Simulation summary

LuSbBr6 in C2
functional: r2SCAN
remark: doubtful: it includes the strain energy of another functional's geometry
ΔE_f: -1.53 eV atom⁻¹

hexagonal MgSn₅ in #189, +2.25% uniaxial deformation along [0001]
functional: PBEsol
remark: doubtful: the k-mesh, or the interpolation on it, may be too coarse
minimum first-shell distance around Sn: 3.216 angstrom

SiP in R-3m, +1% biaxial strain in the (0001) plane
functional: r2SCAN+D3(BJ)
ΔE vs. the undeformed cell: 2.663 meV/atom
average of the two in-plane principal stresses (tension taken as positive): 2.113 GPa

monoclinic CGe₃Pb₂ in #8, external pressure of 2 GPa
functional: r2SCAN
maximum first-shell bond length around germanium: 2.723 angstrom
volumetric change: -3.036 %

GaGe2Bi in I-42d
functional: r2SCAN
remark: without LO-TO splitting
highest phonon wavenumber at q = 0 (without LO–TO splitting): 264 cm^-1

cubic H₆NaRuY in #216
functional: r2SCAN
conduction-band effective mass: 0.66 m_e

orthorhombic Si₂N₂O (disilicon dinitride oxide) in #36, ε_biax = -3% in the (010) plane
functional: optB88-vdW
calculated direct band gap: 5.560 eV

orthorhombic MgS₂TeZn₂ in #44
functional: LDA
remark: doubtful: it includes the strain energy of another functional's geometry
ΔE_f: -0.83 eV atom⁻¹

Ti2Ru3Al in P4/mmm
functional: r2SCAN
lattice parameter a: 3.046 angstrom
unit-cell parameter c: 9.078 angstrom
ρ_calc: 8.399 g/cc
average nearest-neighbor distance ⟨d_NN⟩: 2.622 angstrom

Cd2Be2S3Se in Amm2, at 7.5 GPa
functional: HSE06
calculated direct band gap: 2.722 eV

trigonal Ge₂Pb in #164
functional: PET-MAD-S 1.6 (machine-learned potential)
remark: without LO-TO splitting
highest phonon wavenumber at q = 0 (without LO–TO splitting): 255 cm^-1

tetragonal GaGe₂Sb in #122
functional: PBEsol
θ_D from the mean sound velocity: 280.8 K

Zr2N2S in P-3m1, -1.6% uniaxial strain along [0001]
functional: mTASK
calculated direct band gap: 2.454 eV

monoclinic AuF₆NO₂ in #10
functional: r2SCAN+D3(BJ)
remark: doubtful
lattice parameter a: 4.796 angstrom
unit-cell parameter c: 4.881 angstrom
average nearest-neighbor distance ⟨d_NN⟩: 1.670 angstrom

monoclinic CNbSe₂Ta in #12
functional: HSE06+D3(BJ)
density of states within about 0.2 eV of the Fermi energy: 0.145 states/eV per atom

hexagonal Al₂NiSi in #194
functional: PBEsol
density of states within about 0.2 eV of the Fermi energy: 0.482 states/eV per atom